First-principles data

crystal  space group  system  functional  remark  result  experimental value
MgLa3Pt2AuIn2  Amm2  (010) surface, 13.2 Å film  r²SCAN  -  D(E) averaged from about 0.2 eV below to about 0.2 eV above E_F 0.694 states/eV per atom  -
Mg2Ga2Al3  C2/m  (001) surface, 13.3 Å film  r²SCAN  -  D(E) averaged from about 0.2 eV below to about 0.2 eV above E_F 0.450 states/eV per atom  -
NpAs2  P4/nmm  -  OFR2  -  D(E) averaged from about 0.2 eV below to about 0.2 eV above E_F 1.021 states/eV per atom; spin polarization around the Fermi energy 69.11 %; largest local magnetic moment (spin contribution) 2.969 μB  ordered moment 1.45 μB (single crystal, for Np, ferromagnetic phase below 18 K, moments along c, neutron diffraction)
Pd2AuBi  Fm-3m  -  r²SCAN  -  D(E) averaged from about 0.2 eV below to about 0.2 eV above E_F 0.334 states/eV per atom; Fermi-surface average of v_F 8.686 10⁵ m/s  -
CaIrGaSn  Cmc2_1  (010)-oriented surface, d_slab = 10.5 Å  HSEsol+SOC  doubtful  D(E) averaged from about 0.2 eV below to about 0.2 eV above E_F 0.405 states/eV per atom  -
CoNi4  I4/m  -  r²SCAN+rVV10  -  D(E) averaged from about 0.2 eV below to about 0.2 eV above E_F 1.126 states/eV per atom; spin polarization around the Fermi energy -75.75 %; largest local magnetic moment (spin contribution) 2.006 μB  -
Nb2TiC3  C2/m  (010)-oriented surface, d_slab = 14.0 Å  r²SCAN+D3(BJ)  -  D(E) averaged from about 0.2 eV below to about 0.2 eV above E_F 0.339 states/eV per atom  -
Sc4FeGa  C2/c  (110)-oriented surface, d_slab = 12.5 Å  LDA  -  D(E) averaged from about 0.2 eV below to about 0.2 eV above E_F 1.141 states/eV per atom  -